Simulation summary

## Ga2As2Se3Te3 (P2/m)
r²SCAN+D3(BJ) results
density: 6.071 g/cm³
mean distance to the nearest neighbour: 2.660 Å
lattice constant a: 6.697 Å
lattice constant b: 3.896 Å
lattice constant c: 9.783 Å
β of the conventional cell: 103.1 °

## tetragonal Ca$_3$In$_2$O$_6$ (I4/mmm)
hybrid DFT (HSE06) results
density: 4.625 g/cm³
mean distance to the nearest neighbour: 2.120 Å
lattice constant a: 4.058 Å
lattice constant c: 19.44 Å
mean distance from the In site to its 5 nearest neighbours: 2.068 Å

## tetragonal Ca$_2$IrO$_4$ (I4/mmm)
DFT (r2SCAN) results
density: 6.193 g/cm³
mean distance to the nearest neighbour: 2.043 Å
lattice constant a: 3.874 Å
lattice constant c: 12.02 Å
mean distance from the Ca site to its 9 nearest neighbours: 2.633 Å

## triclinic C$_{18}$H$_{16}$Cl$_2$N$_4$O$_2$Te$_2$ (P-1)
HSE06+D3 results
density: 1.984 g/cm³
mean distance to the nearest neighbour: 1.197 Å
lattice constant a: 6.411 Å
lattice constant b: 8.871 Å
lattice constant c: 9.543 Å
mean distance from the Te site to its first shell of neighbours: 2.061 Å